Simulation summary

Within r2SCAN+rVV10, LiRh2Ge (Fm-3m, #225) is found to have a density of states within about 0.2 eV of the Fermi level of 0.244 states/eV per atom, a mean Fermi velocity of 8.855 10⁵ m/s, a Drude plasma energy (mean over directions) of 6.352 eV and a resistivity times mean free path, ρλ (mean over directions) of 10.99 10⁻¹⁶ Ω m².

Within optB88-vdW, GaSbSeTe2 (Cm, #8) is found to have a calculated band gap of 0.0 eV.

Within HSE06, Li2NiO2 (P-3m1, #164) (remark: without LO-TO splitting) is found to have a highest zone-center phonon frequency of 600 cm-1.

Within HSE06, Y6BiO12 (R-3, #148) (-1.6% strain applied along the [0001] axis) is found to have a volume of 14 Å³/atom.

Ir2RhPt (Pmm2) was studied in PBEsol, where its Poisson's ratio (Hill average) equals 0.267, its longitudinal speed of sound in a polycrystal equals 5.415 km/s, its transverse speed of sound in a polycrystal equals 3.054 km/s and its elastic Debye temperature equals 418.3 K.

Within PBEsol, LaCoSi2 (Cmcm, #63) is found to have a lattice constant a of 4.107 Å, a lattice constant b of 16.92 Å, a lattice constant c of 4.006 Å, a density of 6.059 g/cm³ and a mean distance to the nearest neighbour of 2.504 Å.

NaC (P-62m, #189) was studied in DD-PBE0, where its calculated band gap equals 6.1 eV.

Nb5Ga (P2/m, #10) (-1.5% strain applied along the [100] axis) was studied in MACE-MPA-0 (machine-learned potential), where its energy relative to the unstrained cell equals 1.435 meV/atom and its uniaxial stress, positive in tension equals -1.714 GPa.

Within PBEsol, CaReF6 (R-3) is found to have a shear modulus (Hill average) of 10.11 GPa, a Young's modulus (Hill average) of 20.47 GPa, an elastic constant C11 of 20.83 GPa, an elastic constant C12 of -9.10 GPa, an elastic constant C13 of 5.68 GPa and an elastic constant C33 of 27.00 GPa.

Within HSE06, Zr2O (P-31m) (remark: doubtful: it includes the strain energy of another functional's geometry) is found to have a formation energy of -1.9 eV/atom.

Within PBEsol, ordered SnSe0.75S0.25 (Cm, #8) (remark: doubtful) is found to have a mean electronic relative permittivity of 10.92 and a long-wavelength refractive index (mean over directions) of 3.305.

Within mBEEF, Au6Bi3Te2Se (Cm) is found to have a volume of 24 Å³/atom.

ReRh2 (Cmcm, #63) (P = 5 GPa) was studied in r2SCAN+SOC, where its density of states within about 0.2 eV of the Fermi level equals 0.604 states/eV per atom.

ordered AgAlSTe0.5Se0.5 (P1, #1) was studied in PET-OMAD-S (machine-learned potential), where its volume equals 24 Å³/atom.

Within r2SCAN+D4, MgAl2Se4 (I-42m, #121) is found to have a formation energy of -1.1 eV/atom.

Within PBEsol, NdCoSi3 (I4mm, #107) is found to have a lowest optical phonon at the zone centre (negative if imaginary) of 142.8 cm⁻¹.